DFT results

Within DFT-r2SCAN, hexagonal HoAuO2 in P63/mmc is found to have a density of 10.10 g/cm³.
The (0 0 1) facet of orthorhombic Nb5N8 in Cmm2 was studied in DFT-r2SCAN, where its surface energy equals 1.21 J/m².
Within DFT-r2SCAN, the (1 1 0) facet of tetragonal Li3Sn7Te10 in P4/mmm is found to have a surface energy of 0.17 J/m².
Within DFT-r2SCAN, the (0 1 0) facet of orthorhombic TlCoRhO4 in Pmmn is found to have a surface energy of 0.16 J/m².